compound & space group & case & functional & remark & result \\
\hline
trigonal Sn2GeSe3 & P3m1 & - & HSE06 & - & average volume per atom 26 Å³/atom \\
Au2Ag3 & - & film with its surfaces parallel to the (100) planes, ≈10-Å-thick layer & SG4 & - & calculated bandgap energy 0.0 eV \\
Au2Ag8In & C2/m & - & PBEsol & - & average volume per atom 17 Å³/atom \\
trigonal NbSnS3Se & P3m1 & As_S defect (site 6 of 6), sublattice concentration 1/18 & r2SCAN-L & - & D(E) averaged from about 0.4 eV below to about 0.4 eV above EF 0.343 states/eV per atom \\
ZnTe & P6422 & Ta substituting for Zn, 1 in 12 & r2SCAN+rVV10 & - & energy of substitution 2.4 eV \\
tetragonal La2Pt2Pd4B & I4/mmm & Zn_Pt defect, sublattice concentration 1/8 & rev-vdW-DF2 & - & D(E) averaged from about 0.4 eV below to about 0.4 eV above EF 0.358 states/eV per atom \\
rhombohedral Rb4ZnP2 & R-3m & - & PBEsol & - & B0 16 GPa \\
Ca2Au2Cu & Immm & (100) surface, 8.4 Å film & HSE06 & doubtful & D(E) averaged from about 0.2 eV below to about 0.2 eV above EF 0.265 states/eV per atom \\